{"formula": "LaBiO2Se", "sg": "P21/m", "case": "(010) surface, 4.1 Å film", "xc": "GGA-PBEsol", "surface energy [J/m2]": 0.52}
{"formula": "CrIr4", "sg": "I4/m", "case": "(001) surface, 7.5 Å film", "xc": "GGA-PBEsol", "surface energy [J/m2]": 3.39}
{"formula": "Ir2Rh", "sg": "#139", "case": "(100) surface, 5.4 Å film", "xc": "MACE-MPA-0 (machine-learned potential)", "surface energy [J/m2]": 2.82}
{"formula": "Pb4SnSe2Te3", "sg": "C2/m", "case": "(010) surface, 4.4 Å film", "xc": "HISS", "remark": "doubtful: it includes the strain energy of another functional's geometry", "surface energy [J/m2]": 0.17}
{"formula": "CdHg2STe2", "sg": "#44", "case": "(100) surface, 8.9 Å film", "xc": "SCAN+rVV10", "remark": "doubtful: it includes the strain energy of another functional's geometry", "surface energy [J/m2]": 0.28}
{"formula": "Rb4SSe", "sg": "#166", "case": "(11-20) surface, 8.3 Å film", "xc": "r²SCAN", "surface energy [J/m2]": 0.26}
{"formula": "TaNbMo2", "sg": "#35", "case": "(010) surface, 4.6 Å film", "xc": "BEEF-vdW", "remark": "doubtful: it includes the strain energy of another functional's geometry", "surface energy [J/m2]": 2.66}
{"formula": "La3Pt2In3", "sg": "#189", "case": "(10-10) surface, 6.7 Å film", "xc": "HSE", "remark": "doubtful: it includes the strain energy of another functional's geometry", "surface energy [J/m2]": 1.11}
{"formula": "SrGeN2", "sg": "#14", "case": "(001) surface, 7.9 Å film", "xc": "optB88-vdW", "remark": "doubtful: it includes the strain energy of another functional's geometry", "surface energy [J/m2]": 1.34}
{"formula": "K2NiF4-type Ca2SiO4", "case": "(100) surface, 5.3 Å film", "xc": "PET-OMat-S (machine-learned potential)", "surface energy [J/m2]": 1.21}
{"formula": "Mg6AuGa", "sg": "#139", "case": "(100) surface, 12.3 Å film", "xc": "HSE", "remark": "doubtful: it includes the strain energy of another functional's geometry", "surface energy [J/m2]": 0.62}
{"formula": "Ti2NbCN2", "sg": "#139", "case": "(001) surface, 12.8 Å film", "xc": "GGA-PBEsol", "surface energy [J/m2]": 1.46}
{"formula": "NiTi", "sg": "Pnma", "case": "(100) surface, 10.2 Å film", "xc": "r²SCAN+rVV10", "surface energy [J/m2]": 2.61}
{"formula": "Ga2AlB2P5", "sg": "#8", "case": "(010) surface, 3.5 Å film", "xc": "GGA-PBEsol", "surface energy [J/m2]": 0.77}
{"formula": "CePdAl3", "sg": "#107", "case": "(100) surface, 4.3 Å film", "xc": "HSE", "remark": "doubtful: it includes the strain energy of another functional's geometry", "surface energy [J/m2]": 1.48}
{"formula": "Ti4Nb4Zn", "sg": "I4/mmm", "case": "(100) surface, 18.7 Å film", "xc": "HSE", "remark": "doubtful: it includes the strain energy of another functional's geometry", "surface energy [J/m2]": 2.15}
{"formula": "ScPt4Al3", "sg": "R-3m", "case": "(11-20) surface, 8.6 Å film", "xc": "MACE-MPA-0 (machine-learned potential)", "surface energy [J/m2]": 1.24}
{"formula": "Ga2MnWO8", "sg": "Cmmm", "case": "(100) surface, 9.5 Å film", "xc": "HSEsol", "remark": "doubtful: it includes the strain energy of another functional's geometry", "surface energy [J/m2]": 1.90}
{"formula": "TiPd5Cu2", "sg": "#139", "case": "(100) surface, 3.9 Å film", "xc": "HSE", "remark": "doubtful: it includes the strain energy of another functional's geometry", "surface energy [J/m2]": 1.52}
{"formula": "LaPdGa4", "sg": "#63", "case": "(110) surface, 8.3 Å film", "xc": "GGA-PBEsol", "surface energy [J/m2]": 1.19}
{"formula": "Cr3Fe", "sg": "R-3m", "case": "(0001) surface, 6.4 Å film", "xc": "GGA-PBEsol", "surface energy [J/m2]": 3.64}
{"formula": "SrInClBr2", "sg": "#11", "case": "(010) surface, 7.1 Å film", "xc": "GGA-PBEsol", "surface energy [J/m2]": 0.21}
{"formula": "TiCo3", "sg": "#166", "case": "(0001) surface, 12.3 Å film", "xc": "MEAM (force field)", "surface energy [J/m2]": 2.45}
{"formula": "YMnC2", "sg": "#194", "case": "(11-20) surface, 5.0 Å film", "xc": "HISS", "remark": "doubtful: it includes the strain energy of another functional's geometry", "surface energy [J/m2]": 2.23}
{"formula": "BaCaTe4", "sg": "#125", "case": "(100) surface, 6.9 Å film", "xc": "r²SCAN+D3(BJ)-ATM", "surface energy [J/m2]": 0.49}
{"formula": "Mo2RhNi", "sg": "Pmmm", "case": "(110) surface, 8.8 Å film", "xc": "GGA-PBEsol", "surface energy [J/m2]": 2.69}
{"formula": "Mg4ScRh5", "sg": "#123", "case": "(110) surface, 6.6 Å film", "xc": "rMS-RPBEl", "remark": "doubtful: it includes the strain energy of another functional's geometry", "surface energy [J/m2]": 1.70}
{"formula": "Ir5Pt", "sg": "P4/mmm", "case": "(101) surface, 10.6 Å film", "xc": "PET-MAD-S 1.6 (machine-learned potential)", "surface energy [J/m2]": 2.58}
{"formula": "Ba2AuP", "sg": "#166", "case": "(11-20) surface, 9.3 Å film", "xc": "r²SCAN", "surface energy [J/m2]": 0.61}
{"formula": "Y5Ag", "sg": "#123", "case": "(110) surface, 10.0 Å film", "xc": "HSE", "remark": "doubtful: it includes the strain energy of another functional's geometry", "surface energy [J/m2]": 0.92}
{"formula": "LuH2O2Cl", "sg": "#11", "case": "(010) surface, 3.5 Å film", "xc": "PET-MAD-S 1.6 (machine-learned potential)", "surface energy [J/m2]": 0.36}
{"formula": "Co7Ga3", "sg": "#12", "case": "(010) surface, 8.1 Å film", "xc": "r²SCAN", "surface energy [J/m2]": 1.90}